* zinc thioaluminate (100) [Fd-3m] with a calcium bromide (100) [Pnnm] overlayer: r2SCAN+rVV10 with HSE06 band edges valence band discontinuity ΔE_v (positive if higher in CaBr2) -0.67 eV, conduction band discontinuity ΔE_c (positive if higher in CaBr2) 1.80 eV